Simulation summary

Crystal & Symmetry & Theory & Absorption of a small sphere in water (400 to 700 nm) [μm²/μm³] & Absorption of a small sphere in water (700 to 1350 nm) [μm²/μm³] \\
\hline
LaNi5Zn7 & Imm2 & DFT-r2SCAN & 17 & 4.3 \\
In2ScSr & P4/mmm & DFT-r2SCAN & 17 & 6.5 \\